Calculated properties

DFT-LDA gives hexagonal NiAl (space group P6₃/mmc, #194) a N(E) within ~0.2 eV of EF of 0.357 states/eV per atom and a mean Fermi velocity ⟨vF⟩ of 7.242 10⁵ m/s.